DFT results

- third intermediate in the aqueous cleavage of the Si-O bond of Si(OSiH3)(OH)2-OSiH3 (a cluster model of SiO2) by water (helped by F⁻), 3 further explicit waters, etchant at 1 mol/L, associative path; at this point: adduct: B3LYP-D4/C-PCM Si-O distance (bond to the leaving group) 1.976 Å
- clean Si(001) 2×1, reaction H2O(g) → OH* + H* (dissociative adsorption) at the two atoms of one dimer (bare Ge and bare Ge), surface cell area 2.36 nm²: transition-state theory on RPBE//r2SCAN+rVV10 (remark: r2SCAN+rVV10 missed its lab check on barriers) log10 of the rate of crossing the barrier in s⁻¹ (from the gas at 1 Torr, per free site, 400 °C) -2.5, log10 of the rate of crossing the barrier in s⁻¹ (from the gas at 1 Torr, per free site, 600 °C) -1.4, log10 of the rate of crossing the barrier in s⁻¹ (from the gas at 1 Torr, per free site, 800 °C) -0.7, log10 of the rate of crossing the barrier in s⁻¹ (from the gas at 1 Torr, per free site, 1000 °C) -0.1
- an O vacancy near the interface of amorphous Al2O3 on amorphous InGa3Zn2O8, 1.3 Å into the amorphous Al2O3 from interface 2, total charge 0, reaction: the O vacancy + H2 → 2 H on its cations: r2SCAN+rVV10 (remark: one path at one site in one model; not checked against measurements) energy of the initial state relative to the neutral site alone and H2 in the gas 0.92 eV, energy of the transition state relative to the neutral site alone and H2 in the gas 1.12 eV, energy of the final state relative to the neutral site alone and H2 in the gas -0.43 eV
- NiAl (space group Pm-3m), [1-10] step on the (110) surface, (4 4 -1) vicinal, 11.4 Å terraces, step height 1 layer, no reconstruction, 2nd-lowest-energy edge termination (PBEsol, midpoint μ), min. CN = 7 at Ni, Al deficit 0.5 atoms/period vs bulk + terraces: r2SCAN+rVV10 on rescaled PBEsol geometries (remark: such dipoles came out smaller than the few measured ones) step dipole moment per period (positive if it lowers the work function) 0.170 D
- monoclinic HfO$_{2}$, C incorporated on the O sublattice neighboring Si incorporated on the Hf sublattice, charge +1, spin 1/2, on the O site with 4 Hf at a mean 2.20 Å, about C1 symmetry, nucleus: Si with 3 O at 1.64 to 1.67 Å and 1 C at 1.85 Å, part of the defect, 1.85 Å from the atom with the most spin: r2SCAN on HSE06 geometries (remark: this charge is never the stable one) net spin on the atom (in its Voronoi cell) 0.021 electrons
- a-SiO$_{2}$ (4.1 OH/nm²), etch step (*O)SiF3 + CF4(g) → *OCF3 + SiF4(g) (CF4 breaking the last Si-O back bond; once the site has reacted with 2 HF), initial d(Si-F) = 1.56, 1.57, 1.57 Å and d(Si-O) = 1.60 Å at the reacting Si, 1.60 Å bond broken, cell area 1.45 nm²: transition-state theory on HSE06-D3(BJ)//r2SCAN+rVV10 with a ωB97M-V cluster correction (remark: r2SCAN+rVV10 missed its lab check on barriers; one patch of a glass that a learned potential made; one site of one small amorphous model; the surface is metastable, as it has a lower form) log10 of the rate of crossing the barrier in s⁻¹ (from the gas at 1 Torr, per free site, 25 °C) -44.6, log10 of the rate of crossing the barrier in s⁻¹ (from the gas at 1 Torr, per free site, 250 °C) -24.7, log10 of the rate of crossing the barrier in s⁻¹ (from the gas at 1 Torr, per free site, 600 °C) -13.9, log10 of the rate constant of crossing the barrier in s⁻¹ (from the adsorbed state, 25 °C) -36.9, log10 of the rate constant of crossing the barrier in s⁻¹ (from the adsorbed state, 250 °C) -16.0
- an N vacancy near the interface of SiO2 on the polar faces of GaN, 5.9 Å into the GaN from interface 2, the N face, (000-1), of GaN against SiO2, at a site bonded to 4 Ga: HISS (remark: one site in one model; the same calculation in HSE06 missed its lab check) transition level above valence band of GaN (+1/0) 3.53 eV, transition level above valence band of GaN (0/-1) 3.60 eV
- Si(100)(2×1) with two F atoms per dimer (one on each Si), etch step (*Si)2(*SiF)SiF + F2(g) → (*Si)2SiF2 + *SiF2 (F2 breaking the Si-Si dimer bond; biaxially strained by -2%), 1.14 nm² supercell: r2SCAN+rVV10 zero-point correction to the reaction energy (from the separated reactants to the product) 0.09 eV